Calculated properties

1. ZrTi2Pt (Ama2): r2SCAN+rVV10 cell volume per atom 17.2 Å³/atom
2. Zr3TiO8 (P-43m), (001) plane strained biaxially by -2.4%: HSE06 (remark: doubtful: two programs disagree under PBEsol) hole effective mass (harmonic mean over directions) 2.621 m_0
3. AuPd3 (Cmmm), at a pressure of 1.5 GPa: HSE06 cell volume per atom 15.5 Å³/atom
4. CaAuAg3 (I4mm): WC calculated electronic band gap 0.00 eV
5. Be2SnPbSb4 (I-4): optPBE-vdW DOS within ~0.2 eV of E_F 0.107 states/eV per atom
6. Ga6AlN2As5 (Cm), -1.2% uniaxial strain along [010]: HSE06 cell volume per atom 18.8 Å³/atom
7. Pt5Ni2 (I4/mmm), uniaxial strain ∥ [110]: +1%: HISS calculated electronic band gap 0.00 eV
8. Li2GeSe3 (Cc): HSE06 calculated electronic band gap 2.67 eV
9. C18H14O2S2 (P-1), at a pressure of 1 GPa: PBEsol+D3(BJ) calculated smallest direct gap 1.040 eV
10. CuInTe2 (Pmn21): r2SCAN enthalpy of formation -0.32 eV/atom; vs lab value: CuInTe2 (I-42d): formation enthalpy -107.1 kJ/mol
11. CuNCO (Cm), +3.6% axial strain along [010] at fixed cross-section: HSE06 (remark: doubtful) hole effective mass (harmonic mean over directions) 3.125 m_0
12. Pb3MgTeSSe2 (C2/m): MACE-MPA-0 (machine-learned potential) frequency of the lowest Γ-point optical mode (negative values denote imaginary frequencies) -125.5 cm-1
13. Co7Pb (I4/mmm): PBEsol total magnetic moment per atom 1.21 μB/atom
14. Ti5MoFe6 (Immm): PBEsol D_calc 7.436 g cm⁻³, mean NN distance 2.526 Å, a-axis length 4.135 Å, length of lattice vector b 5.841 Å, lattice parameter c 12.39 Å, average Mo-site bond length (8 nearest neighbors) 2.527 Å
15. VNi2Sn (P21/m): r2SCAN DOS within ~0.2 eV of E_F 0.622 states/eV per atom
16. C3H3BrN2O3 (P21/m): r2SCAN+D3(BJ) enthalpy of formation -0.12 eV/atom
17. K3NaAu2Sb2 (Pm): PBEsol a-axis length 6.198 Å, length of lattice vector b 6.244 Å, lattice parameter c 6.651 Å, D_calc 5.213 g cm⁻³, mean NN distance 3.048 Å, β angle of the conventional unit cell 105.7 degrees
18. Ga4AlN3As2 (Cm): r2SCAN calculated electronic band gap 0.00 eV
19. Gd2BiO2 (I4/mmm): HSE06 calculated electronic band gap 0.00 eV
20. Pb3CdSSe3 (Cm): HSE06 bulk modulus B 49 GPa
21. Li14P2N6O3 (P-3), (0001) plane strained biaxially by +1.2%: PBEsol E_strained − E_unstrained 1.207 meV/atom, direction-averaged in-plane stress σ_ip (positive for tension) 2.249 GPa
22. In4GaAs3Sb2 (Imm2), (010) plane strained biaxially by +1.5%: r2SCAN cell volume per atom 24.9 Å³/atom
23. MoRu2Co (Pmm2): SevenNet-l3i5 (machine-learned potential) enthalpy of formation 0.04 eV/atom
24. Ni2AuIn (F-43m): r2SCAN DOS within ~0.2 eV of E_F 0.619 states/eV per atom, mean Fermi velocity ⟨v_F⟩ 5.620 10⁵ m/s